{"compound": "indium yttrium aluminum nitride (In2YAlN4)", "space_group": "P3m1, #156", "system": "(0001) in-plane biaxial strain of +2.25%", "method": "mBJ", "computed energy gap [eV]": 1.67}
{"compound": "Ag3Cu3Sn2 intermetallic", "space_group": "Pmm2, #25", "method": "PBEsol", "volume per atom [Å3/atom]": 16.1}
{"compound": "indium gallium nitride (InGa2N3)", "space_group": "I-4m2, #119", "method": "HSE06@PBE", "computed energy gap [eV]": 1.79}
{"compound": "titanium vanadium oxide (TiVO4)", "space_group": "I-4m2, #119", "system": "with the lattice vectors of TiNbO4", "method": "PBE", "average nearest-neighbour interatomic distance [angstrom]": 1.990, "mean bond length between the V site and its 6 nearest neighbours [angstrom]": 1.995}
{"compound": "sodium hexachlorotitanate", "space_group": "Fm-3m, #225", "method": "PBE", "volume per atom [Å3/atom]": 25.4}
{"compound": "CaIn intermetallic", "space_group": "Pm-3m, #221", "system": "uniaxial [111] strain of +2%", "method": "r²SCAN", "cell parameter a [angstrom]": 3.867, "calculated density [g cm⁻³]": 4.450, "average nearest-neighbour interatomic distance [angstrom]": 3.332, "distance from indium to the closest atom in its first coordination shell [angstrom]": 3.332, "maximum distance from In to its first-shell neighbors [angstrom]": 3.398, "mean strain normal to the load axis [%]": -0.243, "measured": "unstrained CaIn (CsCl type, Pm-3m): a = 3.856 Å"}
{"compound": "KSb2NbO6", "space_group": "P4mm", "method": "SevenNet-0+D3(BJ) (machine-learned potential)", "volume per atom [Å3/atom]": 16.3}
{"compound": "CdO4SiZn", "space_group": "Imma, #74", "method": "PBEsol", "volume per atom [Å3/atom]": 10.7}